In$_2$Ga$_3$P$_2$Bi$_3$ (R3m, rhombohedral) by DFT-PBEsol → elastic constant C33 90.07 GPa, elastic constant C44 18.62 GPa, Poisson's ratio (Hill average) 0.314, longitudinal speed of sound in a polycrystal 3.408 km/s, transverse speed of sound in a polycrystal 1.775 km/s, elastic Debye temperature 192.4 K
SrGaAlTe$_4$ (strontium gallium aluminum telluride) (P4/nbm, tetragonal) by Hartree-Fock → elastic constant C33 69.30 GPa, elastic constant C44 12.61 GPa, Poisson's ratio (Hill average) 0.263, longitudinal speed of sound in a polycrystal 2.910 km/s, transverse speed of sound in a polycrystal 1.651 km/s, elastic Debye temperature 162.0 K